V₂Co₂Au (P4/mbm, no. 127), neutral Co on the Au site, relative to the pure elements, supercell of 30 atoms by BEEF-vdW (remark: doubtful: it includes the strain energy of another functional's geometry) => formation energy -0.07 eV
Al₂SeSTe (Cc, no. 9) by WC => volume 26.3 Å³ per atom